First-principles data

At the r²SCAN+U level, Sr16FeCr7Sb8O48 in I4/m shows a largest atomic moment of 4.01 μB, a magnetisation of 0.09 T and a lead of parallel spins over the best other order of -3 meV per magnetic atom. At the r²SCAN+U level, iron uranate (FeUO4) in Pca21 shows a largest atomic moment of 3.41 μB, a magnetisation of 0.00 T and a lead of parallel spins over the best other order of -2 meV per magnetic atom. According to r²SCAN, Fe3Ni in Fm-3m has a largest atomic moment of 3.06 μB, a magnetisation of 2.37 T, a size of the spin polarisation at Fermi level of 60 % and a lead of parallel spins over the best other order of 200 meV per magnetic atom. At the r²SCAN level, Be7FeAl8Si8N24 in P1 (remark: the magnetic order is undecided) shows a largest atomic moment of 3.04 μB, a magnetisation of 0.11 T and a lead of parallel spins over the best other order of -1 meV per magnetic atom.